DFT results

Al2InGa5As7Sb (Pm) by r2SCAN -> energy of mixing from In3Ga5As7Sb and Al3Ga5As7Sb in the Pm structure 6.082 meV/atom
AlIn2Ga5As7Sb (Pm) by HSE06 (remark: doubtful: it includes the strain energy of another functional's geometry) -> energy of mixing from In3Ga5As7Sb and Al3Ga5As7Sb in the Pm structure 9.423 meV/atom